r2SCAN+rVV10 run on unsupported 6-cation-layer HfO2 (-111) slab cleaved from the monoclinic P21/c phase, 2 Hf replaced by Gd in the middle of the film, with 1 O vacancy, per 44 Å² cell, no adsorbates (remark: not checked against measurements) finished: solution energy (taking up bixbyite Gd2O3 and giving off monoclinic HfO2) = 0.816 eV per Gd, magnitude of the change on doping in the vacuum-level step = 0.57 eV
r2SCAN+rVV10 run on substrate-free Hf0.5Zr0.5O2 film with a thickness of 6 cation layers, cut parallel to the (001) plane of the polar Pca21 crystal, polar axis c, Hf and Zr in alternate planes, 1×2 cell, with 2 × (OH⁻ added on the positive face and H⁺ added on the negative face), doped with 2 Gd for Hf and 1 O vacancy per 53 Å² cell, dopants in the outermost cation layer at the polarization's negative face (remark: not checked against measurements) finished: solution energy (taking up bixbyite Gd2O3 and giving off monoclinic HfO2) = -0.462 eV per Gd
r2SCAN on r2SCAN+rVV10 geometries run on unsupported 6-cation-layer ZrO2 (-111) slab cleaved from the monoclinic P21/c phase, clean surfaces, 2 Gd substituting for Zr and 1 O vacancy per 44 Å² cell, dopants in the surface cation layer (remark: not checked against measurements) finished: solution energy (taking up bixbyite Gd2O3 and giving off monoclinic ZrO2) = -0.333 eV per Gd, change on doping in the vacuum-level step (face near the dopants minus far face) = -1.09 eV